Relaxed structures from a DFT study of Si on La's site next to interstitial O in La2O3 (P-3m1)

They can include metastable forms, forms that only their symmetry keeps from distorting, and reference structures, such as a clean host or a free molecule. Many lattices were held, and may come from another functional. Learned potentials proposed many of the starting structures, and made any amorphous part.

A supercell with the defect (47 La, 73 O and 1 Si atoms, charge +2, net moment 1 μB), relaxed in HSE06:
121
Lattice="0 13.6321 0 11.8057 -6.816 0 0 -6.816 -12.254" pbc="T T T"
O 1.969 -4.237 -12.166
O 9.882 -3.384 -12.244
O 5.859 3.432 -12.244
O 4.298 -6.936 -12.106
O 11.443 -0.12 -12.106
La 9.905 -7.979 -10.76
La 5.837 -1.163 -10.76
La 11.7 -11.483 -10.668
La 5.955 -7.972 -10.718
La 4.042 -4.667 -10.668
La 7.9 -4.604 -10.727
La 11.762 -4.463 -10.744
La 9.786 -1.156 -10.718
La 1.968 -1.009 -10.679
La 7.842 2.212 -10.728
La 3.98 2.353 -10.743
La 1.968 5.722 -10.747
O 7.978 -9.164 -10.136
O 9.872 -5.699 -10.124
O 0.061 -2.328 -10.095
O 3.875 -2.328 -10.095
O 7.763 -2.348 -10.136
O 5.87 1.118 -10.125
O 1.968 1.255 -10.144
O 1.968 -5.679 -10.026
O 5.986 -5.696 -9.977
O 9.756 1.12 -9.977
O 0.013 4.557 -10.043
O 3.922 4.557 -10.043
O 9.864 -7.967 -8.355
O 5.878 -1.151 -8.355
O 7.907 -4.558 -8.275
O 11.791 -4.525 -8.293
O 1.968 -1.054 -8.28
O 3.951 2.291 -8.293
O 7.835 2.258 -8.276
O 1.968 5.706 -8.289
O 5.963 -7.979 -8.232
O 3.975 -4.59 -8.244
O 9.778 -1.163 -8.232
O 11.767 2.226 -8.244
La 11.804 -9.116 -7.684
La 9.849 -5.715 -7.661
La 3.938 -2.299 -7.683
La 7.814 -2.305 -7.657
La 5.893 1.101 -7.662
La 1.968 1.212 -7.69
La 7.927 4.511 -7.657
La 0 4.588 -7.658
La 3.936 4.588 -7.657
La 5.946 -5.701 -7.584
La 9.796 1.115 -7.584
La 1.968 7.949 -7.616
O 1.968 3.434 -6.151
O 7.953 -6.806 -6.075
O 11.75 -6.809 -6.137
O 9.851 -3.463 -6.058
O 1.968 -3.331 -6.145
O 5.874 -3.343 -6.114
O 3.992 0.007 -6.137
O 7.788 0.011 -6.074
O 11.804 -0.047 -6.085
O 5.891 3.352 -6.058
O 9.867 3.473 -6.114
O 3.938 6.768 -6.085
La 11.745 -4.512 -4.778
La 1.968 -1.181 -4.807
La 3.996 2.304 -4.778
La 9.858 -7.938 -4.611
La 3.948 -4.511 -4.565
La 7.923 -4.54 -4.562
La 5.883 -1.122 -4.611
La 9.815 -1.123 -4.618
La 7.818 2.275 -4.562
La 11.793 2.305 -4.565
La 1.968 5.679 -4.624
La 5.926 5.693 -4.618
O 1.968 1.127 -4.187
O 9.83 1.161 -3.951
O 1.968 7.974 -3.963
O 5.911 7.978 -3.951
O 9.921 -5.628 -3.878
O 7.866 -2.271 -3.944
O 11.761 -2.322 -3.94
O 0.103 -2.223 -3.899
O 3.832 -2.223 -3.899
O 5.82 1.188 -3.878
O 3.98 4.494 -3.94
O 7.875 4.545 -3.944
Si 1.968 1.166 -2.508
O 5.906 -1.151 -2.211
O 9.82 -1.118 -2.178
O 0.565 1.989 -2.222
O 3.37 1.989 -2.222
O 1.968 5.682 -2.233
O 5.921 5.698 -2.177
O 9.835 5.664 -2.212
O 7.904 -4.543 -2.124
O 1.968 -0.438 -2.127
O 7.836 2.273 -2.124
O 0.004 9.134 -2.132
O 3.932 9.134 -2.133
La 11.751 -2.244 -1.586
La 3.99 4.572 -1.585
La 9.932 -5.715 -1.477
La 7.843 -2.258 -1.533
La 3.915 -2.159 -1.488
La 5.809 1.101 -1.477
La 9.822 1.167 -1.521
La 7.898 4.558 -1.533
La 1.968 7.94 -1.549
La 5.919 7.983 -1.521
La 0.02 11.473 -1.488
O 10.086 -3.527 -0.128
O 5.655 3.289 -0.128
O 1.967 3.881 -0.135
O 0.032 6.726 -0.051
O 3.903 6.727 -0.051
O 1.968 10.537 -0.115
O 7.84 -0.001 -0.007
O 7.903 6.816 -0.007
